Calculated properties

r2SCAN predicts that Zr2TiNi3PdAs4 in Pm, No. 6 has a shear modulus of 69.6 GPa, a tensile modulus of 180 GPa, a negative ratio of transverse to axial strain of 0.29, a crystallographic density Dx of 7.66 g cm⁻³, a bulk modulus (K) of 142 GPa and a universal elastic anisotropy index of 0.11. r2SCAN predicts that ordered Hf0.5Zr0.5Ga in I41md, No. 109 has a shear modulus of 85.0 GPa, a tensile modulus of 209 GPa, a negative ratio of transverse to axial strain of 0.23, a crystallographic density Dx of 9.03 g cm⁻³, a bulk modulus (K) of 128 GPa and a universal elastic anisotropy index of 0.51. r2SCAN predicts that Ba2AuSi2 in C2/m, No. 12 has a shear modulus of 24.5 GPa, a tensile modulus of 61.6 GPa, a negative ratio of transverse to axial strain of 0.26, a crystallographic density Dx of 6.07 g cm⁻³, a bulk modulus (K) of 42.4 GPa and a universal elastic anisotropy index of 0.23. r²SCAN+U gives CaTi11O20 in P-1, No. 2 a shear modulus of 70.5 GPa, a tensile modulus of 182 GPa, a negative ratio of transverse to axial strain of 0.29, a crystallographic density Dx of 4.13 g cm⁻³, a bulk modulus (K) of 143 GPa and a universal elastic anisotropy index of 0.41. r2SCAN predicts that TiAuGa in P63/mmc, No. 194 has a shear modulus of 55.3 GPa, a tensile modulus of 146 GPa, a negative ratio of transverse to axial strain of 0.32, a crystallographic density Dx of 10.6 g cm⁻³, a bulk modulus (K) of 130 GPa and a universal elastic anisotropy index of 0.15. r²SCAN+rVV10 gives uranyl difluoride in R-3m, No. 166 a shear modulus of 25.8 GPa, a tensile modulus of 64.6 GPa, a negative ratio of transverse to axial strain of 0.25, a crystallographic density Dx of 6.67 g cm⁻³, a bulk modulus (K) of 17.0 GPa and a universal elastic anisotropy index of 7.0. Measurements on UO2F2 (R-3m) find a density of 6.37 g/cm³ (computed from X-ray data). r2SCAN gives SrNi2Si2 in Cmcm, No. 63 a shear modulus of 46.2 GPa, a tensile modulus of 114 GPa, a negative ratio of transverse to axial strain of 0.23, a crystallographic density Dx of 4.82 g cm⁻³, a bulk modulus (K) of 63.8 GPa and a universal elastic anisotropy index of 2.2. r2SCAN predicts that La2Pd3AgZn4 in P-4m2, No. 115 has a shear modulus of 14.7 GPa, a tensile modulus of 41.8 GPa, a negative ratio of transverse to axial strain of 0.42, a crystallographic density Dx of 8.16 g cm⁻³, a bulk modulus (K) of 91.2 GPa and a universal elastic anisotropy index of 1.8.